First-principles data

Compound	Space group	Case	Functional	Remark	Result
Ag	Fm-3m	F trapped at a vacancy, F next to 12 Ag	RPBE on rescaled r²SCAN geometries	not checked against measurements; it has a very soft mode at the vacancy, so its vibrations are rough	binding energy of interstitial F to the vacancy (positive if they attract, with zero-point energy from r2SCAN) 1.14 eV
Ni2Si	Pnma	F trapped at a vacancy of Si, F next to 10 Ni	r²SCAN	not checked against measurements	binding energy of interstitial F to the vacancy (positive if they attract, without zero-point energy) 2.08 eV; binding energy of interstitial F to the vacancy (positive if they attract, with zero-point energy) 2.11 eV